RbAlPBr (space group Cc) by PBEsol → electron effective mass 0.29 electron masses
tetragonal tungstic oxide (space group P4/nmm), strained +1.5% in shear between [001] and [110] by PBE (remark: doubtful) → electron effective mass 0.25 electron masses; vs measured: unstrained WO3 (P21/c): electron mass 0.9 m_e (298 K, approximate value)
InGaAlN3 (space group Imm2) by PBE → electron effective mass 0.16 electron masses
ordered Sn0.25Si0.75O2 (space group C2) by LDA → electron effective mass 0.64 electron masses
ScYAlN3 (space group P3m1) by PBE → electron effective mass 0.31 electron masses
ordered Ca0.5Sr0.5TiO3 (space group P4/mmm) by PBEsol → electron effective mass 0.53 electron masses
Ga2AlP3 (space group P3m1), at the lattice parameters of Ga2AlAs3 by GLLB-SC → electron effective mass 0.12 electron masses
ordered W0.25Mo0.75O3, atomically thin sheet, biaxial strain ε∥ = +1% by r2SCAN → electron effective mass 0.66 electron masses
Al5InSb6 (space group P31m) by optB88-vdW → electron effective mass 0.16 electron masses
GaSe (gallium(II) selenide), atomically thin sheet by GLLB-SC → electron effective mass 0.17 electron masses
ordered Ga0.75Al0.25N (space group Cm) by PBEsol → electron effective mass 0.21 electron masses
rhombohedral caesium germanium chloride by LDA → electron effective mass 0.39 electron masses
wurtzite aluminum antimonide (space group P63mc), +2.25% biaxial (0001) strain at constant perpendicular cell length by optB88-vdW → electron effective mass 0.15 electron masses; vs measured: unstrained AlSb (zincblende, F-43m): electron mass 0.39 m_e (X minimum)
ScBN2 (space group R3m) by PBE → electron effective mass 1.25 electron masses
Nb2O5 (niobia) (space group Pbam), uniaxial [010] strain of -0.5% by PBEsol → electron effective mass 0.72 electron masses; vs measured: unstrained Nb2O5 (phase not stated): electron mass 3 m_e (density-of-states)
InGaAlP3 (space group P3m1) by PBE → electron effective mass 0.13 electron masses
ordered W0.5Mo0.5SSe (space group Cm), uniaxial [001] strain of +3.6%, laterally clamped by rVV10 → electron effective mass 0.79 electron masses
AgIO3 (silver iodate) (space group P63) by PBE → electron effective mass 0.84 electron masses
Be3HgO4 (space group I-42m) by r²SCAN+rVV10 → electron effective mass 0.32 electron masses
ordered Cd0.5Zn0.5PtF6 (space group P-1) by GLLB-SC (remark: doubtful) → electron effective mass 2.18 electron masses
MgSn3O4 (space group Cm) by PBE+D3(BJ) → electron effective mass 0.37 electron masses
ordered WSe1.5Te0.5 (space group P-6m2), ordered, space group P3m1, 15% unlike pairs by vdW-DF-C09 → electron effective mass 0.52 electron masses
ordered Sb2Se1.5Te1.5, atomically thin sheet by r2SCAN → electron effective mass 0.13 electron masses
In3Ga3Al2N8 (space group Cm) by PBE → electron effective mass 0.12 electron masses